DFT results

wurtzite Al0.67Sc0.33N with B on 16.7% of the cation sites, (0001) film at -1% biaxial strain, one quasi-random Al24Sc16B8N48 cell; PBEsol (remark: the same calculation in HSE06 missed its lab check); calculated VBM–CBM gap (counting any defect levels): 2.21 eV